{"formula": "CoMnP", "sg": "Pnma", "xc": "phonons alone in PBEsol, with the spins held in order, at 300 K", "phonon-limited electron mean free path at room temperature [nm]": 6.4, "intrinsic (phonon-limited) resistivity ρ at room temperature [uOhm cm]": 56.16}
{"formula": "Fe2MnSi", "sg": "Fm-3m", "xc": "phonons alone in PBEsol, with the spins held in order, at 300 K", "phonon-limited electron mean free path at room temperature [nm]": 1.6, "intrinsic (phonon-limited) resistivity ρ at room temperature [uOhm cm]": 89.93}